| compound | symmetry | functional | inverse range of the dielectric screening [Å⁻¹] |
|---|---|---|---|
| monoclinic RhI₃ (rhodium iodide) | C2/m, #12 | a fit to the RPA's screening (on r2SCAN's bands) | 1.20 |